Simulation summary

Calculations on a (10-10)-oriented Mo3W5 surface (R32) (8.2 Å thick film) with DFT-r2SCAN yield an average DOS within approximately ±0.2 eV of the Fermi level of 0.877 states/eV per atom.